When CsYO2 (P63/mmc) is calculated with RS-DDH, the theoretical energy band gap is 4.9 eV. When orthorhombic SrPtO3 (Imma) (-2% biaxial strain in the (100) plane) is calculated with PBEsol (remark: without LO-TO splitting), the maximum zone-center phonon frequency (no LO-TO splitting) is 676 1/cm. We ran PBEsol on tetragonal HgSiN2 (I-42d) (remark: without LO-TO splitting) and found that its maximum zone-center phonon frequency (no LO-TO splitting) is 907 1/cm. When tetragonal Pt2CuAl (P4/mmm) is calculated with optPBE-vdW, the theoretical energy band gap is 0.0 eV.